Computed values

Task: estimate the DFT (PBEsol) result for the band of the N-H stretch of NH bonded to C and Hf (one mode per cell) at the reacting site after the step O-HfCl3* + MeNH2 → O-HfCl2(NHMe)* + HCl (earlier: HfCl4 binds at O-H and loses Cl as HCl) on (101) surface of α-cristobalite SiO₂ with 4.9 Q³ silanols/nm² (1.6 nm² per periodic cell) (remark: not checked against measurements; another conformer than in r2SCAN+rVV10; the product may have lower forms; rough, from few k-points).
Answer: in-plane IR intensity per cell (x + y) 15 km/mol